Simulation summary

Compound	Case	Method	Remark	C_Q(¹⁷O) [MHz]
glassy InGaZnO4	O atom (bonded to 1 In, 1 Ga and 2 Zn; 3.07 Å from the defect) at interstitial H (charge +1; as a hydroxyl; nearest metals Ga at 2.4 Å, Zn at 2.4 Å, Zn at 2.5 Å, Zn at 2.8 Å and Ga at 2.9 Å)	LAK on r2SCAN geometries	such values missed their lab check; a learned potential made the glass; the sign means little, as η is near 1	-3.13